First-principles data

Task: estimate the HISS result for Ge substituting for Sn in hexagonal Mn3Sn (P63/mmc) (1 in 6).
Answer: density of states within about 0.4 eV of the Fermi level 0.439 states/eV per atom, spin polarisation near the Fermi level -58.15 %, net spin moment of the cell 74.96 μB and largest spin moment on one atom 4.240 μB

Q: What does r2SCAN meta-GGA give for the (001) surface plane of Pd<sub>2</sub>In (Pnma) (thickness t = 12.4 Å)?
A: The surface energy is 1.3 J/m2.

Q: What does r2SCAN meta-GGA give for a strontium dopant on a lead site (site 3 of 3) in Pb<sub>3</sub>HfZr<sub>2</sub>O<sub>9</sub> (P3m1) (1 out of 9)?
A: The substitution energy is -4.2 eV.

Q: What does HSE06+D3(BJ) give for Ta<sub>5</sub>NbC<sub>3</sub>Se<sub>6</sub> (Cm)?
A: The formation energy is -0.9 eV/atom.

Q: What does r2SCAN+D3(BJ) give for SrCaGe (P-62m)?
A: The formation energy is -0.7 eV/atom.

Task: estimate the HSEsol result for a 2D sheet of Sn<sub>2</sub>Ge<sub>2</sub>S<sub>3</sub>Se<sub>5</sub> (Pm) (1 layer thick) (remark: doubtful).
Answer: ionization energy 6.6 eV

Q: What does r2SCAN meta-GGA give for a lead dopant on a cadmium site in ordered Cd<sub>0.5</sub>Hg<sub>0.5</sub>Te (I-42d) (1 out of 8)?
A: The net spin moment of the cell is 0.000 μB and the largest spin moment on one atom is 0.000 μB.

Task: estimate the PET-MAD-S 1.6 (machine-learned potential) result for W<sub>6</sub>Mo (I4/mmm).
Answer: volume 16 Å³/atom

Task: estimate the r2SCAN+D3(BJ) result for a neutral vacancy on the selenium sublattice (site 1 of 2) in Cd<sub>5</sub>Zn<sub>5</sub>S<sub>8</sub>Se<sub>2</sub> (Cm) (40-atom supercell, elemental reference states) (remark: doubtful: it includes the strain energy of another functional's geometry).
Answer: formation energy 3.2 eV

Task: estimate the MS-B86bl result for a sulfur dopant on a nitrogen site (site 3 of 4) in Ta<sub>3</sub>Nb<sub>4</sub>C<sub>3</sub>N<sub>4</sub> (P3m1) (8.33% S doping).
Answer: density of states within about 0.4 eV of the Fermi level 0.417 states/eV per atom

Task: estimate the EAM (force field) result for Mg<sub>2</sub>Pd<sub>2</sub>Ag<sub>3</sub>Au<sub>9</sub> (C2).
Answer: transverse speed of sound in a polycrystal 1.419 km/s and elastic Debye temperature 185.8 K

Q: What does DFT (PBEsol) give for the (101) surface plane of Pd<sub>4</sub>NiIn<sub>5</sub> (P4/mmm) (thickness t = 12.6 Å)?
A: The density of states within about 0.2 eV of the Fermi level is 0.415 states/eV per atom.